{"compound": "tetragonal AgLaOTe", "space_group": "P4/nmm, #129", "method": "perturbation theory (r²SCAN)", "electronic dielectric constant supplied to AMSET": 7.5}
{"compound": "Ho2NiSi", "space_group": "P21/m", "method": "r²SCAN with the coupling to phonons", "r2SCAN electronic specific heat coefficient γ, including any spin-orbit correction [mJ/(mol K²)]": 3.22}